{"compound": "Si22C22O33H66 supercell representing low-k OSG (SiCOH) with one terminal methyl per Si", "system": "reaction Si-CH3 + NH3 → Si-NH2 + CH4 of one molecule with one Si-CH3 bond, final state, single site selected for low E_TS, initially d(Si–C) = 1.84 Å, attacked Si bonded to 3 O + 1 C, leaving C to 3 H + 1 Si at θ = 110°, 111°, 113° from this bond", "method": "r2SCAN+rVV10", "remark": "the glass is a bond-switching model", "distance from the attacked Si to the molecule's N [Å]": 1.69}
{"compound": "porous organosilicate glass (SiCOH) with two methyl groups to three Si (modelled as Si27C18O45H54)", "system": "reaction Si-CH3 + NH3 → Si-NH2 + CH4 of one molecule with one Si-CH3 bond, at one 1.84 Å bond picked as typical, with the attacked Si bonded to 3 O and 1 C, and the leaving C to 3 H and 1 Si at angles of 111°, 111° and 112° to the bond, in the product", "method": "r2SCAN+rVV10", "remark": "the glass is a bond-switching model", "distance from the attacked Si to the molecule's N [Å]": 1.70}